Calculated properties

clean (110) facet of W, reaction [S]* + Hf(OtBu)4 → OtBu* + [S]Hf(OtBu)3* (Hf(OtBu)4 = tetrakis(tert-butoxo)hafnium) at a full inhibitor layer of butanethiol (bound by BuSH → C4H9* + S* + ½ H2; 2.7 per nm²), supercell area of 1.48 nm² by optB88-vdW//r2SCAN+rVV10 (remark: not checked against measurements) -> transition-state energy (relative to the separated reactants) 1.35 eV, activation barrier (from the adsorbed state) 2.64 eV, reaction energy (from the separated reactants to the adsorbed products) 0.83 eV, reaction energy (from the separated reactants to the separated products) 4.27 eV